DFT results

Be4IrGa in F-43m by MS-B86bl (remark: doubtful: the gap is so narrow that the bands may be crossed or inverted) => calculated smallest direct gap 0.273 eV
B4As3P in P-43m, cubic by DFT (PBEsol) => hole mass (harmonic mean over directions) 0.251 m_e, shear modulus (Hill average) 135.4 GPa, Young's modulus (Hill average) 311.2 GPa, highest zone-centre vibration of the computed cell 746.5 cm⁻¹, energy of mixing from BP and BAs in the F-43m structure 10.83 meV/atom, Poisson's ratio (Hill average) 0.149
Mg2CdZnSe2S2 in Amm2 by r2SCAN meta-GGA => mean electronic relative permittivity 4.884, long-wavelength refractive index (mean over directions) 2.210
Ga2AlP2Sb in I-4m2, tetragonal, under 1.5 GPa pressure by r2SCAN meta-GGA => change in volume -1.894 %
Sc3AuGa2 in P4/mmm, tetragonal by PET-OMat-S (machine-learned potential) => energy of formation -0.7 eV/atom
InGa2Al3As4Sb2 in Cm, monoclinic, uniaxially strained by -3% along [100] by HSE06 hybrid DFT => calculated band gap 0.8 eV
MnP-type nickel monogermanide by r2SCAN meta-GGA => longest distance from Ni to its first shell of neighbours 2.833 Å
MgTiRhIn in F-43m, cubic, constrained to the MgTiRhAl lattice by r2SCAN meta-GGA => lowest optical phonon at the zone centre (negative if imaginary) 196.2 cm⁻¹